Calculated properties

gaseous VOCl3 (name: trichlorooxovanadium) was studied in ωB97M-V//ωB97X-D3(BJ), where its V 3d share of the extra electron's orbital in the relaxed anion equals 72 %, its Cl 3p share of the extra electron's orbital in the relaxed anion equals 23 % and its root-mean-square radius of the extra electron's orbital in the relaxed anion equals 1.4 Å.

Within ωB97M-V//ωB97X-D3(BJ), gaseous VCl3(NHMe) (name: trichloro(methylamido)vanadium) is found to have a V 3d share of the extra electron's orbital in the relaxed anion of 64 %, a Cl 3p share of the extra electron's orbital in the relaxed anion of 17 %, a N 2p share of the extra electron's orbital in the relaxed anion of 14 % and a root-mean-square radius of the extra electron's orbital in the relaxed anion of 1.5 Å.

gaseous VBr4 (name: vanadium tetrabromide) was studied in ωB97M-V//ωB97X-D3(BJ), where its V 3d share of the extra electron's orbital in the relaxed anion equals 72 %, its Br 4p share of the extra electron's orbital in the relaxed anion equals 26 % and its root-mean-square radius of the extra electron's orbital in the relaxed anion equals 1.5 Å.